Task: estimate the r²SCAN result for LiGaSiO4 (space group Pna21).
Answer: density of states effective mass for electrons 0.48 m₀, conduction band effective density of states N_c at room temperature 8.5e+18 per cm³, E_CB2 − E_CB1 1.49 eV, hole mass 15 m₀, density of states effective mass of holes 21 m₀ and effective density of states at the valence band edge at room temperature 2.5e+21 per cm³

Q: What does r²SCAN give for Li2LaAlH8 (space group P-1)?
A: The density of states effective mass for electrons is 1.1 m₀, the conduction band effective density of states N_c at room temperature is 2.7e+19 per cm³, the E_CB2 − E_CB1 is 0.82 eV, the hole mass is 0.82 m₀, the density of states effective mass of holes is 0.91 m₀ and the effective density of states at the valence band edge at room temperature is 2.2e+19 per cm³.

Task: estimate the r²SCAN result for durangite (NaAl(AsO4)F).
Answer: density of states effective mass for electrons 0.48 m₀, conduction band effective density of states N_c at room temperature 8.4e+18 per cm³, E_CB2 − E_CB1 1.38 eV, hole mass 3.1 m₀, density of states effective mass of holes 3.2 m₀ and effective density of states at the valence band edge at room temperature 1.4e+20 per cm³

Q: What does r2SCAN+rVV10 give for Cs3Pb2I2Cl5 (space group I4/mmm)?
A: The density of states effective mass for electrons is 0.84 m₀, the conduction band effective density of states N_c at room temperature is 1.9e+19 per cm³, the E_CB2 − E_CB1 is 0.00 eV, the hole mass is 0.48 m₀, the density of states effective mass of holes is 0.92 m₀ and the effective density of states at the valence band edge at room temperature is 2.2e+19 per cm³.

Q: What does r2SCAN+rVV10 give for Cs3Bi2PuTe6 (space group C2/m)?
A: The density of states effective mass for electrons is 12 m₀, the conduction band effective density of states N_c at room temperature is 1e+21 per cm³, the gap to the next-higher conduction band in the same spin channel is 0.00 eV, the energy separation to the opposite-spin conduction band minimum is 0.61 eV, the density of states effective mass of holes is 16 m₀ and the effective density of states at the valence band edge at room temperature is 1.5e+21 per cm³.

Q: What does r2SCAN+U give for BaZnMn2F8 (space group P2/m)?
A: The density of states effective mass for electrons is 0.53 m₀, the conduction band effective density of states N_c at room temperature is 9.6e+18 per cm³, the gap to the next-higher conduction band in the same spin channel is 1.82 eV, the hole mass is 4.7 m₀, the density of states effective mass of holes is 12 m₀ and the effective density of states at the valence band edge at room temperature is 1e+21 per cm³.

Task: estimate the r²SCAN result for Cd3O2F2 (space group P2_1/c).
Answer: density of states effective mass for electrons 0.28 m₀, conduction band effective density of states N_c at room temperature 3.7e+18 per cm³, E_CB2 − E_CB1 4.30 eV, hole mass 3.8 m₀, density of states effective mass of holes 9.1 m₀ and effective density of states at the valence band edge at room temperature 6.9e+20 per cm³

Q: What does r2SCAN+U give for U2O(PO4)2 (space group Cmce)?
A: The density of states effective mass for electrons is 14 m₀, the conduction band effective density of states N_c at room temperature is 1.2e+21 per cm³, the gap to the next-higher conduction band in the same spin channel is 0.00 eV, the hole mass is 25 m₀, the density of states effective mass of holes is 28 m₀ and the effective density of states at the valence band edge at room temperature is 3.7e+21 per cm³.

Task: estimate the r2SCAN+rVV10 result for Ca5Sn2As6 (space group Pbam).
Answer: density of states effective mass for electrons 0.18 m₀, conduction band effective density of states N_c at room temperature 1.9e+18 per cm³, E_CB2 − E_CB1 0.25 eV, hole mass 0.39 m₀, density of states effective mass of holes 0.72 m₀ and effective density of states at the valence band edge at room temperature 1.5e+19 per cm³

Q: What does r²SCAN give for KNa3MoO5 (space group C2/m)?
A: The density of states effective mass for electrons is 9.8 m₀, the conduction band effective density of states N_c at room temperature is 7.7e+20 per cm³, the E_CB2 − E_CB1 is 0.01 eV, the hole mass is 8.0 m₀, the density of states effective mass of holes is 9.6 m₀ and the effective density of states at the valence band edge at room temperature is 7.5e+20 per cm³.

Task: estimate the r2SCAN+rVV10 result for Tl2Sr2US6 (space group C2/m).
Answer: density of states effective mass for electrons 25 m₀, conduction band effective density of states N_c at room temperature 3.1e+21 per cm³, E_CB2 − E_CB1 0.22 eV, hole mass 1.3 m₀, density of states effective mass of holes 4.6 m₀ and effective density of states at the valence band edge at room temperature 2.4e+20 per cm³

Q: What does r2SCAN+rVV10 give for C10H12N4O3 (space group P2_1)?
A: The density of states effective mass for electrons is 8.8 m₀, the conduction band effective density of states N_c at room temperature is 6.5e+20 per cm³, the E_CB2 − E_CB1 is 0.00 eV, the hole mass is 16 m₀, the density of states effective mass of holes is 12 m₀ and the effective density of states at the valence band edge at room temperature is 1.1e+21 per cm³.